According to transition-state theory on r²SCAN+rVV10 (no better than guessing on published processes), the initial uptake of MoO2Cl2 after the inhibitor butanethiol (100 Pa; a layer with a one-molecule gap in each cell wherever it stays) on bare TiC(100) versus amorphous HfO2 with 6.7 OH per nm² (precursor at 10 Pa) (remark: this method missed its lab check on sticking probabilities; first steps on ideal surfaces, not a film's selectivity; one patch of a glass that a learned potential made; this approach missed its lab check on selectivity) has a log10 of the uptake rate on TiC(100) over that on HfO2 (250 °C) of 0.0.